Calculated properties

- molybdenum in Im3̄m, (110) biaxial tension, equal in-plane strains, zero out-of-plane normal stress: DFT-PBEsol (remark: not checked against measurements) theoretical strength σ_th under biaxial loading (first maximum of true stress vs. strain) 23.8 GPa, biaxial engineering strain ε_peak corresponding to the peak stress 10 %
- Ge in Fd-3m, in biaxial tension in (100), equal strains in the plane, free along its normal: DFT-PBEsol (remark: not checked against measurements) theoretical strength σ_th under biaxial loading (first maximum of true stress vs. strain) 8.37 GPa, biaxial engineering strain ε_peak corresponding to the peak stress 15.3 %
- silicon dioxide in P3₁21, alpha-quartz lattice, isotropic in-plane tensile strain on (0001), stress-free in the perpendicular direction: RPBE (remark: not checked against measurements; in r2SCAN an instability sets in before the peak; the crystal gives way abruptly) theoretical strength σ_th under biaxial loading (first maximum of true stress vs. strain) 45.6 GPa, biaxial engineering strain ε_peak corresponding to the peak stress 34 %